Simulation summary

r2SCAN gives a Zn atom (neighbours O at 1.95, 1.99, 2.03 and 2.04 Å; nearest metal Zn at 2.95 Å; 2.43 Å from the defect) at interstitial H (charge +1; as a hydroxyl; nearest metals Ga at 2.3 Å, Zn at 2.4 Å, Zn at 2.5 Å, Ga at 2.6 Å and Zn at 3.2 Å) in amorphous phase of InGaZnO4 (3 K/ps quench) (remark: not checked against measurements; a learned potential made the glass; without the cell's charged background, about 0.2 eV higher per unit of positive charge; with the core hole its sign may differ) an initial-state Zn 1s core-level shift (CLS) from the mean Zn binding energy in the defect-free film of 0.41 eV and a Zn 1s binding energy shift in the initial-state approximation, relative to the same atom without the defect of 0.32 eV.